Computed values

DFT (r2SCAN) run on CaCu3Ga2 [Cmcm] finished: ρ × λ (worst axis) = 18.8 ×10⁻¹⁶ Ω m²
DFT (r2SCAN) run on La4InSi3 [Pmm2] finished: ΔHf = -0.74 eV/atom
DFT (r2SCAN) run on Rb2NiPu3O12 [R-3m] finished: modulus of the Ni atomic spin moment with SO coupling = 1.51 Bohr magnetons, total spin magnetic moment with spin-orbit coupling = 5.83 μB per formula unit
r2SCAN+U run on Na2InVF6 [P1] finished: nearest-neighbour bond length d(V–F) = 1.93 angstrom, nearest-neighbour bond length d(Na–F) = 2.25 angstrom, nearest-neighbour bond length d(In–F) = 2.44 angstrom
DFT (r2SCAN) run on La2InF2 [I4/mmm] finished: interband ε2 at 3 eV = 9.1, interband ε2 at 5 eV = 5.8
DFT (r2SCAN) run on FeP4 [C2/c] finished: electron effective mass for density of states calculations = 1.1 m0, CB effective density of states at room temperature = 3e+19 cm⁻³, energy separation between the two lowest conduction bands = 0.01 eV, valence-band hole effective mass = 1.3 m0, hole DOS mass mdh = 2.3 m0, effective density of states in the valence band at room temperature = 8.9e+19 cm⁻³
DFT (r2SCAN) run on Ba4GaBi [C2/c] finished: per-atom electron population of the occupied Ba(5p) states = 6.0, band center ε_5p − EF of occupied Ba states = -14.50 eV, per-atom electron population of the occupied Ga(4s) states = 1.7, band center ε_4s − EF of occupied Ga states = -5.30 eV, per-atom electron population of the occupied Ga(4p) states = 3.4, band center ε_4p − EF of occupied Ga states = -0.62 eV
DFT (r2SCAN) run on La3Ru2Zn [P4/mmm] finished: mean Bader charge on lanthanum atoms = 1.19 e, mean Bader charge on ruthenium atoms = -1.39 e, mean Bader charge on zinc atoms = -0.80 e
r2SCAN + SOC run on CuSnF5 [C2/c] finished: VB spin splitting = 0.00 meV, coefficient α of the SOC-induced valence-band spin splitting = 0.00 eV Å, spin-splitting energy ΔE (CB) = 0.00 meV, conduction-band spin-splitting constant α = 0.00 eV Å
r2SCAN+rVV10 run on BaCeCuTe3 [Cmcm] finished: absolute value of the nuclear quadrupole coupling constant of copper = 5.36 MHz, highest NQR transition frequency for Cu = 2.69 MHz
r2SCAN + SOC run on CaMgZnF6 [P-31c] finished: VB spin splitting = 0.00 meV, coefficient α of the SOC-induced valence-band spin splitting = 0.00 eV Å, spin-splitting energy ΔE (CB) = 0.00 meV, conduction-band spin-splitting constant α = 0.00 eV Å
r2SCAN+rVV10 run on LiMgScBr6 [P-31c] finished: mh (∥ ab) = 5.6 m0, hole effective mass along c = 0.56 m0
DFT (r2SCAN) run on Ag2MgInS4 [I-4] (remark: metallic, and in good metals electrons carry most of the heat) finished: K/μ = 5.71, speed of sound (longitudinal) = 4.16 km/s, transverse wave speed cT = 1.57 km/s, average sound speed v_avg = 1.78 km/s, Debye characteristic temperature = 184 K, minimum lattice thermal conductivity = 0.49 W/mK
DFT (r2SCAN) run on YNiZnSi2 [I-4m2] finished: elastic constant C11 = 219 GPa, elastic constant C12 = 63.6 GPa, elastic constant C13 = 83.2 GPa, elastic constant C33 = 231 GPa, elastic constant C44 = 94.3 GPa, elastic constant C66 = 66.9 GPa
hybrid DFT (HSE06) run on K2CaP2O7 [P2_1/c] finished: computed band gap = 6.79 eV
DFT (r2SCAN) run on SrZnOTe [Cmc21] finished: me*[100] = 0.19 m0, electron effective mass along [010] = 0.23 m0, electron effective mass me* along the c direction = 0.32 m0